{"compound": "IrOTi3", "space_group": "Cmcm", "system": "(010) facet", "method": "DFT (r2SCAN)", "surface formation energy [J m-2]": 2.0}
{"compound": "Zn10PdO12", "space_group": "C2/m", "system": "(40-1) surface", "method": "DFT (r2SCAN)", "surface formation energy [J m-2]": 0.9}
{"compound": "CaCu4Pd", "space_group": "F-43m", "system": "(311) facet", "method": "DFT (r2SCAN)", "surface formation energy [J m-2]": 1.3}
{"compound": "Ag8O27Ru8", "space_group": "Pm", "system": "(111) facet", "method": "DFT (r2SCAN)", "surface formation energy [J m-2]": 0.7}
{"compound": "BaCuSi", "space_group": "Immm", "system": "(011) surface", "method": "DFT (r2SCAN)", "surface formation energy [J m-2]": 0.5}
{"compound": "AsTe5", "space_group": "Cmmm", "system": "(011) facet", "method": "r2SCAN+rVV10", "surface formation energy [J m-2]": 0.4}
{"compound": "Au2GeP3", "space_group": "Pc", "system": "(100) surface", "method": "DFT (r2SCAN)", "surface formation energy [J m-2]": 0.5}
{"compound": "B2LuNi3", "space_group": "Cmmm", "system": "(023) facet, no spin", "method": "DFT (r2SCAN)", "surface formation energy [J m-2]": 2.3}
{"compound": "In7Lu27N35Zr", "space_group": "R3", "system": "(10-14) facet", "method": "DFT (r2SCAN)", "surface formation energy [J m-2]": 1.7}
{"compound": "La3Lu3MoSn2", "space_group": "P-62m", "system": "(11-20) facet", "method": "DFT (r2SCAN)", "surface formation energy [J m-2]": 1.1}
{"compound": "Ba3Bi3La2", "space_group": "P6_3/mcm", "system": "(0001) facet", "method": "r2SCAN+rVV10", "surface formation energy [J m-2]": 0.6}
{"compound": "Au3Sn", "space_group": "P6_3/mmc", "system": "(10-12) facet", "method": "r2SCAN+rVV10", "remark": "perhaps lowered by a distortion", "surface formation energy [J m-2]": 0.9}
{"compound": "GaGeIrMgRh2", "space_group": "Pnma", "system": "(001) facet", "method": "DFT (r2SCAN)", "surface formation energy [J m-2]": 1.1}
{"compound": "B6LaY2", "space_group": "R-3m", "system": "(10-14) facet", "method": "DFT (r2SCAN)", "surface formation energy [J m-2]": 1.6}
{"compound": "C49 Si2Ti", "space_group": "Cmcm", "system": "(010) facet", "method": "DFT (PBEsol)", "surface formation energy [J m-2]": 1.9}
{"compound": "BeFeSi", "space_group": "I4mm", "system": "(211) facet, no spin", "method": "DFT (r2SCAN)", "remark": "may be polar", "surface formation energy [J m-2]": 2.7}
{"compound": "Cu2Se3Si", "space_group": "Cc", "system": "(11-1) facet", "method": "DFT (r2SCAN)", "surface formation energy [J m-2]": 0.3}
{"compound": "AsB5P4", "space_group": "I-4m2", "system": "(101) facet", "method": "r2SCAN+rVV10", "remark": "may be polar", "surface formation energy [J m-2]": 2.4}
{"compound": "Zn2InNbN4", "space_group": "Pmn21", "system": "(010) surface", "method": "r2SCAN+rVV10", "surface formation energy [J m-2]": 1.1}
{"compound": "Cl4K2Mg", "space_group": "Fd-3m", "system": "(100) facet", "method": "r2SCAN+rVV10", "remark": "may be polar", "surface formation energy [J m-2]": 0.7}
{"compound": "Cu2O3Ti", "space_group": "P4/mmm", "system": "(201) facet", "method": "DFT (r2SCAN)", "surface formation energy [J m-2]": 0.6}
{"compound": "ordered Ta1.5Nb0.5WRe2", "space_group": "I4/mmm", "system": "(118) facet", "method": "DFT (r2SCAN)", "surface formation energy [J m-2]": 3.5}
{"compound": "KBiO3", "space_group": "Pn-3", "system": "(100) surface", "method": "DFT (r2SCAN)", "surface formation energy [J m-2]": 0.8}
{"compound": "AlBaPt", "space_group": "P-6m2", "system": "(0001) facet", "method": "DFT (r2SCAN)", "surface formation energy [J m-2]": 0.7}
{"compound": "C7Ta8Zr3", "space_group": "C2/m", "system": "(20-1) facet", "method": "DFT (r2SCAN)", "surface formation energy [J m-2]": 2.4}
{"compound": "BaGaSc", "space_group": "P-62m", "system": "(10-11) facet", "method": "DFT (PBEsol)", "surface formation energy [J m-2]": 0.6}
{"compound": "Sr2PaN3", "space_group": "C2/m", "system": "(131) surface", "method": "DFT (r2SCAN)", "surface formation energy [J m-2]": 0.7}
{"compound": "BeGa2Ir3", "space_group": "P4mm", "system": "(111) facet", "method": "DFT (r2SCAN)", "surface formation energy [J m-2]": 2.0}
{"compound": "Ni3Sc", "space_group": "Cmcm", "system": "(010) facet", "method": "DFT (r2SCAN)", "surface formation energy [J m-2]": 2.0}
{"compound": "Ba2PtH4", "space_group": "Pbcm", "system": "(001) surface", "method": "DFT (r2SCAN)", "surface formation energy [J m-2]": 0.4}
{"compound": "Ag2Au4Pt3", "space_group": "P-3m1", "system": "(01-13) facet", "method": "r2SCAN+rVV10", "surface formation energy [J m-2]": 1.5}
{"compound": "Al4RhSr", "space_group": "Cmcm", "system": "(010) facet", "method": "DFT (r2SCAN)", "surface formation energy [J m-2]": 0.9}